{"formula": "ErSCl", "sg": "#59", "xc": "BEEF-vdW", "magnetic moment [μB/atom]": 1.00}
{"formula": "GaTa2C MAX phase", "case": "Na at the Ta position, 1-in-16 replacement", "xc": "r2SCAN+SOC", "substitutional energy [eV]": 2.40}
{"formula": "NbMoN2", "sg": "P63/mmc", "case": "(11-20) surface, 7.2 Å film", "xc": "DFT-r2SCAN", "average nearest-neighbor distance [angstrom]": 2.102, "film thickness (nucleus to nucleus) [angstrom]": 5.743, "shortest nearest-neighbor distance [angstrom]": 2.057}
{"formula": "Zn3Hg2Se3Te2(010) slab", "sg": "#8", "case": "d_slab = 8.5 Å", "xc": "PET-OMAD-S (machine-learned potential)", "surface energy per unit area [J m⁻²]": 0.23}